r2SCAN run on molybdomenite (PbSeO3) finished: electronic permittivity = 4.43
r2SCAN run on strontium magnesium beryllium antimonide (SrMgBeSb2) (P3m1, No. 156) finished: net magnetic moment = 0.00 μB/atom
r2SCAN run on C9H (C2/m, No. 12) finished: calculated band gap = 0.00 eV
r2SCAN+rVV10 run on zinc tungsten nitride (ZnWN2) (R3m, No. 160) finished: net magnetic moment = 0.00 μB/atom